Relaxed structures from a DFT study of cleavage through a sheet of Ta on Mo sites in the (001) plane of MoSi2 (I4/mmm); C11b structure, 2.44 Ta per nm² or 1 per 4 primitive cells of the plane, neutral cell, cut between atomic planes 1.33 Å apart, with Si outermost on both sides

They can include metastable forms, forms that only their symmetry keeps from distorting, and reference structures, such as a clean host or a free molecule. Many lattices were held, and may come from another functional. Learned potentials proposed many of the starting structures, and made any amorphous part.

A slab (11 Mo, 24 Si and 1 Ta atoms), relaxed in r2SCAN with the first 12 atoms held:
36
Lattice="6.4041 0 0 0 6.4041 0 0 0 22.9" pbc="T T F"
Si 1.602 1.6 10.159
Si 4.804 1.6 10.159
Si 1.602 4.803 10.159
Si 4.804 4.803 10.159
Mo 0.001 -0.001 11.446
Mo 3.203 -0.001 11.446
Mo 0.001 3.202 11.446
Mo 3.203 3.202 11.446
Si 1.602 1.6 12.734
Si 4.804 1.6 12.734
Si 1.602 4.803 12.734
Si 4.804 4.803 12.734
Si 0.001 -0.001 6.353
Si 3.203 -0.001 6.353
Si 0.001 3.201 6.353
Si 3.203 3.201 6.353
Mo 1.602 1.6 7.577
Mo 4.804 1.6 7.58
Mo 1.602 4.803 7.573
Mo 4.804 4.803 7.577
Si 0.003 3.203 8.842
Si 3.202 3.203 8.842
Si 0.003 6.402 8.842
Si 3.202 6.402 8.842
Si 3.208 0.004 14.05
Si 6.401 0.004 14.05
Si 3.208 3.197 14.05
Si 6.401 3.197 14.05
Mo 1.602 1.6 15.288
Mo 1.602 4.803 15.323
Mo 4.804 4.803 15.288
Ta 4.804 1.6 15.556
Si 0.075 3.275 16.558
Si 3.13 3.275 16.558
Si 0.075 6.33 16.558
Si 3.13 6.33 16.558

A periodic cell of the crystal with a sheet of the guest (Mo11TaSi24), relaxed in r2SCAN with its height free:
{"group": "C2/m", "cell": {"a": 9.057, "b": 9.057, "c": 11.989, "beta": 100.89}, "sites": [["Mo", "2c", 0, 0, 0.5], ["Mo", "4f", 0.25, 0.25, 0.5], ["Mo", "4i", 0.166, 0, 0.1659], ["Mo", "4i", 0.167, 0.5, 0.1659], ["Mo", "8j", 0.0835, 0.2495, 0.8341], ["Si", "4i", 0.056, 0.5, 0.7241], ["Si", "4i", 0.056, 0, 0.7243], ["Si", "4i", 0.1107, 0.5, 0.943], ["Si", "4i", 0.111, 0, 0.9437], ["Si", "4i", 0.2203, 0, 0.3888], ["Si", "4i", 0.2241, 0.5, 0.3887], ["Si", "8j", 0.0278, 0.2481, 0.6113], ["Si", "8j", 0.1392, 0.25, 0.0567], ["Si", "8j", 0.1939, 0.25, 0.2757], ["Ta", "2d", 0, 0.5, 0.5]]}
